First-principles data

sulvanite Cu3VS4 [P-43m, cubic], neutral missing sulfur atom (Va_S), μ_S at the S-rich limit; r2SCAN; energy of formation: 3.64 eV
Sr8NiFe6RhO24 [P4/mmm], neutral O vacancy, O-rich; r2SCAN; energy of formation: 0.91 eV
SbTe2F6 [P-1], neutral Te vacancy, Te-rich; r²SCAN+rVV10; energy of formation: 1.04 eV
Ca4Sc7HfZr4AsS23 [P1], neutral S vacancy, S-rich; r²SCAN+rVV10; energy of formation: 4.02 eV